Computed values

crystal; system; method; remark; result
non-crystalline SiO₂ with 4.1 surface OH groups per square nanometer; "MoO2Cl2 adsorbed on a full inhibitor layer of 1,3-dimethylimidazol-2-ylidene (bound by IMe + H* → C5H9N2*; 0.7 per nm²), 10 Pa gas pressure, 1.45 nm² cell"; transition-state theory on ωB97M-V//r2SCAN+rVV10; "not checked against measurements; one patch of a glass that a learned potential made; the slab has a lower form; with estimated vibrations"; log10 of the equilibrium fractional coverage by the intact molecule at 400 °C, ignoring reactions -2.1
amorphous WO3 with 4.1 OH per nm² (a model of tungsten's native oxide), carrying the product of O-H* + Ru(EtCp)2 → O-Ru(EtCp)* + EtCpH; H2 adsorbed, 10 Pa gas pressure, 1.46 nm² cell; transition-state theory on optB88-vdW//r2SCAN+rVV10; "not checked against measurements; one patch of a glass that a learned potential made"; log10 of the equilibrium fractional coverage by the intact molecule at 250 °C, ignoring reactions -7.8
W (110), bare; "Mo(C6H6)2 adsorbed on a full inhibitor layer of aniline (bound by aniline → C6H6N* + ½ H2; 2.0 per nm²), less one molecule per cell,, 10 Pa gas pressure, 1.48 nm² cell"; transition-state theory on r2SCAN+rVV10; "not checked against measurements; a structure isn't fully relaxed; with estimated vibrations"; log10 of the equilibrium fractional coverage by the intact molecule at 250 °C, ignoring reactions 0.0
a-Si₃N₄ surface bearing 4.3 NH₂ groups and 4.3 NH groups per nm²; "MoO2Cl2 adsorbed on a full inhibitor layer of trichloro(propyl)silane (bound by Si(nPr)Cl3 + H* → SiC3H7Cl2* + HCl; 2.6 per nm²), 10 Pa gas pressure, 1.16 nm² cell"; transition-state theory on optB88-vdW//r2SCAN+rVV10; "not checked against measurements; one patch of a glass that a learned potential made; the slab has a lower form; with estimated vibrations"; log10 of the equilibrium fractional coverage by the intact molecule at 400 °C, ignoring reactions -8.3
TiN(111) ending in a complete oxygen layer at the would-be nitrogen sites, with every third O atom bonded to H; tricarbonyl(trimethylenemethane)ruthenium adsorbed, 10 Pa gas pressure, 0.93 nm² cell; transition-state theory on optB88-vdW//r2SCAN+rVV10; not checked against measurements; log10 of the equilibrium fractional coverage by the intact molecule at 250 °C, ignoring reactions -6.4
non-crystalline Ta₂O₅ with 4.7 surface OH groups per square nanometer; "tricarbonyl(trimethylenemethane)ruthenium adsorbed on a full inhibitor layer of bis(dimethylamino)dimethylsilane (bound by SiMe2(NMe2)2 + H* → SiC4H12N* + C2H7N; 3.1 per nm²), 10 Pa gas pressure, 1.27 nm² cell"; transition-state theory on r2SCAN+rVV10; "not checked against measurements; one patch of a glass that a learned potential made; the slab has a lower form; with estimated vibrations"; log10 of the equilibrium fractional coverage by the intact molecule at 250 °C, ignoring reactions -10.2
bare Mo(110); "MoCl5 adsorbed on a full inhibitor layer of methanesulfonic acid (bound by MeSO3H → CH3SO3* + ½ H2; 5.9 per nm²), 1.54 nm² cell, gas at 10 Pa"; transition-state theory on rev-vdW-DF2//r2SCAN+rVV10; "not checked against measurements; each molecule is taken to wait as the bound ion; the adsorbed precursor is ionized, so this holds only at about one per cell; with estimated vibrations"; log10 of the equilibrium fractional coverage by the intact molecule at 400 °C, ignoring reactions -5.0
Cu (111), bare; "bis(cyclopentadienyl)cobalt adsorbed on a full inhibitor layer of acetylacetone (enol) (bound by Hacac → C5H7O2* + ½ H2; 2.7 per nm²), less one molecule per cell,, 10 Pa gas pressure, 1.48 nm² cell"; transition-state theory on rev-vdW-DF2//r2SCAN+rVV10; "not checked against measurements; with estimated vibrations"; log10 of the equilibrium fractional coverage by the intact molecule at 250 °C, ignoring reactions -3.3